First-principles data

compacted amorphous SiO$_{2}$, one CO2 molecule, lowest-energy site in one cell, centered 2.53 Å from the nearest atom of the pristine glass, shortest contact C–O 2.66 Å | PBE0-D3(BJ) on r2SCAN+rVV10 geometries (remark: not checked against measurements; the glass is a bond-switching model) | solution energy E$_{sol}$ (gas-phase reference, negative = bound) -0.08 eV